Calculated properties

orthorhombic V₅Ni in Cmmm, no. 65 / hybrid DFT (HSE06) / ΔE_f: -0.1 eV/atom
monoclinic ordered Cd₀.₂₅Hg₀.₂₅Zn₀.₅Se in Cm, no. 8 / DFT-PBEsol / ΔE_f: -0.5 eV/atom
monoclinic BeCu₂GeTe₂Se₂ in C2, no. 5 / hybrid DFT (HSE06) / ΔE_f: -0.4 eV/atom
tetragonal Sc₄AgZn in P4/mmm, no. 123 / TPSS (remark: doubtful: it includes the strain energy of another functional's geometry) / ΔE_f: -0.2 eV/atom
tetragonal Ta₂Mo₃IrAl₂ in P4mm, no. 99 / MACE-MPA-0 (machine-learned potential) / ΔE_f: -0.3 eV/atom
rhombohedral LiCaSeCl in R3m, no. 160 / RPA@r2SCAN / ΔE_f: -1.9 eV/atom
CsKS in P42/mmc / MACE-MPA-0 (machine-learned potential) / ΔE_f: -1.0 eV/atom
tetragonal ordered PbS₀.₂₅Se₀.₅Te₀.₂₅ in P4mm, no. 99 / rMS-RPBEl (remark: doubtful: it includes the strain energy of another functional's geometry) / ΔE_f: -0.4 eV/atom
tetragonal ordered GaP₀.₂₅As₀.₂₅Sb₀.₅ in P4̄m2, no. 115 / DFT (LDA) / ΔE_f: -0.2 eV/atom
Cs2SrZn2SeS3 in Cm / optB86b-vdW (remark: doubtful: it includes the strain energy of another functional's geometry) / ΔE_f: -1.4 eV/atom
Ag2HgSe4 in I41/a / rMS-RPBEl / ΔE_f: 0.1 eV/atom
Ba2BiNbO6 in C2/m / WC (remark: doubtful: it includes the strain energy of another functional's geometry) / ΔE_f: -2.5 eV/atom